Q: What does r2SCAN + spin-orbit coupling give for ordered Cs0.2K0.8Br [Immm, #71]?
A: The valence-band spin splitting is 0.00 meV, the coefficient α of the SOC-induced valence-band spin splitting is 0.00 eV Å, the conduction-band spin splitting is 0.00 meV and the k-linear conduction-band spin-splitting coefficient is 0.00 eV Å.

Q: What does r2SCAN+U+rVV10 give for MnAg2TlBr6 [R3, #146]?
A: The electric field gradient Vzz at Tl is 6.46 ×10²¹ V/m², the quadrupole asymmetry parameter for thallium is 0.01, the electric field gradient Vzz at Mn is 0.12 ×10²¹ V/m², the quadrupole asymmetry parameter for manganese is 0.17, the Mn NQCC (absolute value) is 0.955 MHz and the Mn NQR frequency ν_NQR (highest line) is 0.285 MHz.

Q: What does r2SCAN+rVV10 give for PbKPS4 [P2_1/m, #11]?
A: The electric field gradient Vzz at P is 0.86 ×10²¹ V/m² and the quadrupole asymmetry parameter for phosphorus is 0.18.

Task: estimate the r2SCAN result for Y2IrPtAl4 [Amm2].
Answer: compression modulus 102 GPa

Q: What does r2SCAN give for CuPd3Sr2 [R-3m, #166]?
A: The C_abs/V of a small sphere in water (400–700 nm) is 20 μm²/μm³ and the C_abs/V of a small sphere in water (700–1350 nm) is 6.5 μm²/μm³.

Task: estimate the r2SCAN+rVV10 shifted to the HSE06 gap result for KGeICl2 [P21/m].
Answer: calculated energy difference ΔE (absorption onset minus band gap) 0.20 eV, photon energy hν at the 10 per micron onset of direct absorption 3.09 eV, α_direct at λ = 589 nm 0.00 per μm and limiting efficiency of a 0.5-micrometre-thick solar cell based on the direct absorption spectrum 5.1 %

Task: estimate the r2SCAN+rVV10 result for PaSc2Rb2S6 [C2/m, #12].
Answer: onset of opposite-spin states below the top of the valence band 2.23 eV and width of the fully spin-polarized energy window above the CBM 0.09 eV

Q: What does r2SCAN give for Cu3Ti2Hf3 [Immm, #71]?
A: The first-neighbor distance r(Ti–Cu) is 2.67 Å and the first-neighbor distance r(Hf–Cu) is 2.77 Å.